With r²SCAN+rVV10, we obtain for Cl adsorbed on clean AlN(10-10), coverage 13.0 nm⁻² (simulation cell with a 0.93 nm² cross-section parallel to the surface) (remark: a rebuilt layer, which a real surface needn't reach) a vacuum level shift relative to the unmodified surface, referenced to the electrostatic potential deep in the slab of 2.44 eV.